{"compound": "CoIrNiSi6", "space_group": "I4mm, #107", "system": "(100) slab, 7.7 Å film", "method": "revPBE", "remark": "doubtful: it includes the strain energy of another functional's geometry", "specific surface energy [J/m2]": 1.3}
{"compound": "Mn", "space_group": "Fm-3m, #225", "system": "(001) slab, 10.5 Å film", "method": "MEAM (force field)", "specific surface energy [J/m2]": 1.6}
{"compound": "Pb7S6Se", "space_group": "C2/m, #12", "system": "(100) slab, 8.6 Å film", "method": "DFT-PBE", "specific surface energy [J/m2]": 0.4}
{"compound": "ordered Mg0.25Zn0.75S0.5Te0.5", "space_group": "P3m1, #156", "system": "(11-20) slab, 4.2 Å film", "method": "DFT-PBE", "specific surface energy [J/m2]": 0.2}